Simulation summary

When CsGaTe2 (I4/mcm) is calculated with DFT-HSE06, the theoretical least direct gap is 2.19 eV.
We ran DFT-HSE06 on CdZnS2 (I-42d) and found that its theoretical least direct gap is 2.64 eV and its theoretical band gap with spin-orbit coupling is 2.63 eV.
When Ti3B8O6N8 (P-3) is calculated with DFT-HSE06, the theoretical least direct gap is 1.01 eV.
We ran r2SCAN+rVV10 on Ti(HPO4)2·H2O (P2_1/c) and found that its theoretical least direct gap is 3.61 eV.
We ran r2SCAN+rVV10 on Na6TaSbS8 (P-4) and found that its theoretical least direct gap is 2.42 eV.
We ran r2SCAN+rVV10 on BaPb2S3 (Immm) and found that its theoretical least direct gap is 1.93 eV.
We ran DFT-HSE06 on HfSn2O4 (P4_2/mbc) and found that its theoretical least direct gap is 2.68 eV and its theoretical band gap with spin-orbit coupling is 2.65 eV.
When Na2Al2O(BO3)2 (P-31c) is calculated with DFT-HSE06, the theoretical least direct gap is 6.14 eV.